First-principles data

Q: What does ωB97X-D3(BJ) give for gaseous P(OH)3⁻ (doublet, in loosely held pieces, anion of: trihydroxyphosphine)?
A: The shortest P–O distance is 1.546 angstrom.